Computed values

Task: estimate the PBE result for MgHf2Zr [Pmm2] (remark: doubtful: it includes the strain energy of another functional's geometry).
Answer: formation energy 0.09 eV/atom